First-principles data

r²SCAN gives A15 IrNb3 (211) a surface energy of 2.8 J/m2. r²SCAN predicts that the (10-10) surface of Zr2TlN (P63/mmc) has a surface energy of 1.4 J/m2. r²SCAN gives the (031) surface of CsTlHg2S4 (I222) a surface energy of 0.2 J/m2. r²SCAN predicts that CuBaSeF (101) (P4/nmm) has a surface energy of 0.5 J/m2. r²SCAN gives the (230) surface of Zn3WN4 (Pmn21) a surface energy of 1.1 J/m2. r²SCAN gives the (010) surface of TbNiGa4 (Cmcm) (no spin) a surface energy of 1.2 J/m2. r2SCAN+rVV10 gives SnH6S2Cl6 (11-22) (P321) (remark: perhaps lowered by a distortion) a surface energy of 0.1 J/m2. r2SCAN+rVV10 predicts that In2Cs3Sb2 (013) (Immm) has a surface energy of 0.3 J/m2. r²SCAN predicts that the (102) surface of Ag2S (P212121) has a surface energy of 0.4 J/m2. r²SCAN gives the (10-11) surface of Zn3InGaO6 (R3m) a surface energy of 1.1 J/m2. r²SCAN predicts that Zr4InN3 (10-12) (P63/mmc) has a surface energy of 1.9 J/m2. r2SCAN+rVV10 predicts that Ga2ZnGeN4 (110) (Pmn21) has a surface energy of 1.9 J/m2. r2SCAN+rVV10 gives Bi4Na2O7 (11-1) (C2/c) a surface energy of 0.4 J/m2. r²SCAN gives the (211) surface of Cu2HgO4 (I41/a) a surface energy of 1.0 J/m2. r²SCAN gives Nb2Mg2O7 (010) (C2/m) a surface energy of 0.8 J/m2. r²SCAN predicts that AlMn6Si (10-2) (C2/m) has a surface energy of 1.8 J/m2. r²SCAN gives In3AuO6 (111) (C2/m) a surface energy of 0.8 J/m2. r²SCAN predicts that Sc3BiTe2 (10-16) (P63/mmc) has a surface energy of 0.8 J/m2. r2SCAN+rVV10 gives the (100) surface of MgSnSb2 (I-42d) a surface energy of 0.6 J/m2. r²SCAN gives ReK4O5 (100) (I4) a surface energy of 0.4 J/m2. r2SCAN+rVV10 predicts that defect chalcopyrite Ga2ZnSe4 (101) has a surface energy of 0.6 J/m2. r2SCAN+U predicts that the (010) face of hübnerite (WMnO4) has a surface energy of 0.5 J/m2. r²SCAN gives Al2CaO4 (001) (P21/m) a surface energy of 1.3 J/m2. r²SCAN gives the (211) surface of CdZnGe2P4 (I-4) a surface energy of 0.9 J/m2.